{"formula": "surface reaction CH2CC_ads → CHCC_ads + H_ads on RuAl(110), Al/Ru termination", "xc": "optB88-vdW//rev-vdW-DF2", "remark": "the same calculation in rev-vdW-DF2 missed its lab check", "activation barrier from the adsorbed reactant [eV]": 0.55}
{"formula": "4H-CSi", "case": "Cl substituting for C adjacent to F in an interstitial position (Cl_C–F_i), 4H polytype, charge -1, spin 1/2, on the hexagonal site of C, about C1 symmetry, nucleus: C with 4 Si at 1.84 to 1.89 Å, 1.84 Å from the atom with the most spin", "xc": "hybrid DFT (HSE06)", "isotropic ¹³C hyperfine coupling a [MHz]": 22.6, "axial ¹³C hyperfine coupling b (A∥ = a + 2b) [MHz]": 2.45, "net spin on the atom (in its Voronoi cell) [electrons]": 0.030, "net s spin on the atom (in its PAW sphere) [electrons]": 0.003, "net p spin on the atom (in its PAW sphere) [electrons]": 0.006}
{"formula": "a-InGaZnO (In:Ga:Zn = 1:3:2)", "case": "Ga atom (neighbours O at 1.82, 1.82, 1.83 and 1.84 Å; nearest metal Ga at 2.81 Å; 2.44 Å from the defect) at interstitial H (charge +1; as a hydroxyl; nearest metals Ga at 2.4 Å, Zn at 2.6 Å, Ga at 2.7 Å, Ga at 2.9 Å and Zn at 3.0 Å)", "xc": "LAK on r2SCAN geometries", "remark": "such values missed their lab check; a learned potential made the glass", "quadrupole coupling C_Q of ⁷¹Ga [MHz]": -11.9, "field-gradient asymmetry η": 0.35}
{"formula": "gas-phase dissociative electron attachment e⁻ + Ni(CO)2(NCMe) → Ni(CO)2⁻ + MeCN", "case": "NCMe: acetonitrile", "xc": "ωB97M-V//ωB97X-D3(BJ)", "remark": "not checked against measurements; the double hybrid and the other functionals disagree", "thermochemical threshold energy at 0 K [eV]": 0.49}
{"formula": "reactant adduct in the vapor-phase protolysis step RuF5 + H2O2 → Ru(OOH)F4 + HF", "case": "quartet", "xc": "ωB97X-D3(BJ)", "entropy at 298 K and 1 bar relative to the separated reactants [J/(mol K)]": -144.9, "F-H distance (additional bond between the two reactants) [Å]": 1.54, "F-H Mayer bond order (additional bond between the two reactants)": 0.13, "total Hirshfeld charge on the first reactant's atoms [e]": -0.29, "net spin population on the first reactant's atoms": 1.99}
{"formula": "single Zn adatom on clean MgO(100)", "case": "unreacted with the surface", "xc": "r2SCAN+rVV10", "remark": "this method missed its lab check", "binding energy against the free atom (positive if bound) [eV]": 0.30}
{"formula": "β-Ga2O3", "sg": "C2/m", "case": "Mg substituting for Ga adjacent to Sn substituting for Ga (MgGa–SnGa), charge +1, spin 1/2, on the Ga site with 6 O at a mean 2.00 Å and the Ga site with 6 O at a mean 2.00 Å, about C1 symmetry, nucleus: O with 2 Ga at 1.92 to 2.09 Å and 1 Mg at 2.12 Å, with the most spin", "xc": "PBEsol on HSE06 geometries", "isotropic ¹⁷O hyperfine coupling a [MHz]": -21.7, "axial ¹⁷O hyperfine coupling b (A∥ = a + 2b) [MHz]": -76.8, "quadrupole coupling eQVzz/h of ¹⁷O [MHz]": -6.35, "net spin on the atom (in its Voronoi cell) [electrons]": 0.527}
{"formula": "CuAu-I ordered In0.5Ga0.5As", "sg": "P-4m2", "case": "As-on-Ga antisite defect (AsGa), net spin 1 μB at charge +1 and 0 μB at charge 0", "xc": "HISS", "remark": "this method missed its lab check", "transition level above valence band (+1/0) [eV]": 0.75, "transition level below conduction band (+1/0) [eV]": 0.20}
{"formula": "CW2", "sg": "P-31m", "case": "vacancy-assisted Au migration, on W's site, paired with a vacancy of W", "xc": "DFT (r2SCAN)", "remark": "this method missed its lab check", "activation energy of diffusion at a fixed vacancy concentration [eV]": 2.68}
{"formula": "a-Ga-Zn-O (cation ratio Ga:Zn = 5:1)", "case": "H atom (neighbours Ga at 1.62 Å (which has 3 O), Ga at 2.13 Å (4 O); nearest O at 2.66 and 2.74 Å) at an O vacancy holding two H (charge 0; as two H on metals; the missing O was bonded to 3 Ga; nearest metals Ga at 1.8 Å, Ga at 2.1 Å, Ga at 2.2 Å, Ga at 3.1 Å and Zn at 3.4 Å)", "xc": "LAK on r2SCAN geometries", "remark": "such values missed their lab check, which had only other elements; a learned potential made the glass", "quadrupole coupling C_Q of ²H [MHz]": 0.074, "field-gradient asymmetry η": 0.16}
{"formula": "amorphous-phase As2Se3", "case": "one N2 molecule, at one cell's bottleneck, centred 2.17 Å from the nearest atom of the undisturbed glass, closest contact N to As 2.96 Å, at the transition state", "xc": "r2SCAN+rVV10", "remark": "a learned potential made the glass; one of the path's saddles is unconfirmed, so the barrier may be too low; a lower path may be missing; the top is approximate, as no saddle converged", "Bader charge of the molecule [e]": -0.12, "bond length in the molecule [Å]": 1.117, "largest displacement of an atom of the glass [Å]": 1.62, "strain energy of the glass [eV]": 0.76}
{"formula": "(001)-oriented polar orthorhombic Hf0.5Zr0.5O2 (space group Pca2_1) between short-circuited (110)-oriented molybdenum electrodes", "case": "8 cation planes thick, ordered alloy, bcc Mo strained to fit the film, abrupt single-domain model, polarization counted from cubic fluorite, with Sr in place of all the outermost cations and 1 O removed for each outermost cation at its top interface, polarized toward the top interface", "xc": "HSE06 band edges on the r2SCAN+rVV10 line-up", "remark": "this method missed its lab check; the film became distorted at an interface", "electron barrier (interface that the polarization points away from) [eV]": 2.36, "electron barrier (interface that the polarization points toward) [eV]": 2.97, "hole barrier (interface that the polarization points away from) [eV]": 3.44, "hole barrier (interface that the polarization points toward) [eV]": 2.82}
{"formula": "clean TiN(100) surface", "case": "one impact of a neutral 5 eV O atom, incident along the normal, on a line that passes 1.08 Å from N at the top and 1.12 Å from Ti 0.2 Å below the top, slab at 0 K, at the moment of the greatest force on the projectile", "xc": "DFT (r2SCAN)", "remark": "not checked against measurements; one trajectory, not a mean", "potential energy (relative to the slab at rest and the projectile far away) [eV]": 1.73}
{"formula": "luzonite Ga3AlAs4", "sg": "P-43m", "case": "interstitial Ta, an ordered alloy", "xc": "hybrid DFT (HSE06)", "remark": "a lower state may be missing; this method missed its lab check on levels", "zero phonon line (hole capture at charge +1) [eV]": 0.91, "relaxation energy (hole capture at charge +1) [eV]": 0.16, "mean phonon energy (hole capture at charge +1) [meV]": 24, "lower bound on the Huang Rhys factor (hole capture at charge +1)": 6.9, "classical barrier to nonradiative capture (hole capture at charge +1) [eV]": 0.84, "emission peak if radiative (hole capture at charge +1) [eV]": 0.74}
{"formula": "atomic P on the Si-terminated hexagonal MoSi2(10-11) surface", "case": "1.4 P atoms/nm², most stable site", "xc": "rev-vdW-DF2", "remark": "this method missed its lab check on pure metals", "adsorption energy (P taken from gaseous PH3 minus 3/2 H2, negative if exothermic) [eV]": -1.38}
{"formula": "monoclinic O2Zr", "case": "Ca substituting for Zr (CaZr), charge -1, spin 1/2, about C1 symmetry, nucleus: Ca with 7 O at 2.21 to 2.42 Å, part of the defect, 2.28 Å from the atom with the most spin", "xc": "PBEsol on HSE06 geometries", "remark": "this charge is never the stable one; the isotropic part lacks core polarization", "isotropic ⁴³Ca hyperfine coupling a [MHz]": 2.08, "axial ⁴³Ca hyperfine coupling b (A∥ = a + 2b) [MHz]": -0.11}